With r2SCAN+rVV10, we obtain for a surface Ge atom (bonded to 3 Ge, and to N of the adsorbate; level with the adsorbate-free surface's top heavy atom) beside the adsorbed product of the step Ge-H* + SiMe3(NMe2) → Ge-NMe2* + SiHMe3 on Ge(100)-(2×1) with the dangling bond of every dimer atom saturated by one H (coverage 0.78 per nm²) (remark: the product may have lower forms) a shortest bond length Ge-Ge of 2.45 Å, a longest bond length Ge-Ge of 2.50 Å and a bond length Ge-N (to the adsorbate) of 1.86 Å.